Calculated properties

r²SCAN+rVV10 run on tetragonal Mg4NiRh [I422, #97] finished: modulus of elasticity in shear = 32 GPa, elastic modulus = 83 GPa